Calculated properties

Q: What does RPBE give for a two-dimensional crystal of FeCrO₄?
A: The work function is 6.82 eV.

Q: What does LDA give for ordered Zr₀.₅Ti₀.₅Cu [P4mm] (remark: doubtful: it includes the strain energy of another functional's geometry)?
A: The energy of formation is -0.06 eV/atom.

Task: estimate the PBE+D3 result for ordered Zn₀.₂₅Cd₀.₇₅Te [P4̄3m].
Answer: hole mass (harmonic mean over directions) 0.161 m_e

Task: estimate the PET-MAD-S 1.6 (machine-learned potential) result for Ag₆ZnSn [Pmm2].
Answer: energy of formation 0.01 eV/atom

Q: What does vdW-DF give for Cu₃BrI₂ [Cm] (ordered variant in Cm)?
A: The mean electron mass is 0.19 m_e.

Task: estimate the PBEsol result for Ag2HgSiTe4 [I-42m].
Answer: energy of formation -0.06 eV/atom

Q: What does PBEsol give for Sc₂GaAlO₆ [Cm] (uniaxial strain ∥ [100]: +1.5%)?
A: The energy relative to the unstrained cell is 0.901 meV/atom and the uniaxial stress, positive in tension is 1.995 GPa.

Q: What does SevenNet-0 (machine-learned potential) give for La2AlNiO6 [P4/mmm] (-1% biaxial strain in the (001) plane)?
A: The energy relative to the unstrained cell is 2.221 meV/atom and the mean in-plane stress, positive in tension is -3.173 GPa.

As measured, Mn3Si (Fm-3m) has a density of 6.6 g/cm³ (cubic) and a = 5.722 Å (BiF3 type, superstructure cell).
Q: What does PBEsol give for Heusler-type Mn₃Si (remark: doubtful)?
A: The density is 7.431 g/cm³, the mean distance to the nearest neighbour is 2.410 Å, the lattice constant a is 5.566 Å and the mean distance from the Mn site to its 8 nearest neighbours is 2.410 Å.

Q: What does PET-OMAD-S (machine-learned potential) give for Li₂HfMoO₆ [C2] (-1.6% isotropic strain within the (010) plane)?
A: The volume is 11.7 Å³/atom.

Task: estimate the PBE+D3(BJ) result for BiAlO3 [P4mm].
Answer: lowest optical phonon at the zone centre (negative if imaginary) 38.12 cm⁻¹, mean electronic relative permittivity 5.788, long-wavelength refractive index (mean over directions) 2.406 and birefringence (extraordinary less ordinary index) -0.342

Task: estimate the PET-OMat-S+D3(BJ) (machine-learned potential) result for GaScCl6 [R3] (remark: without LO-TO splitting).
Answer: top optical phonon 331 cm-1